DFT results

PBEsol+D3 predicts that B2PAs in I-42d (-4.5% uniaxial strain along [110]) has a volume of 12.0 Å³ per atom.
optB88-vdW predicts that Cu$_2$HgGeS$_2$Te$_2$ in C2, monoclinic has a volume of 25.4 Å³ per atom.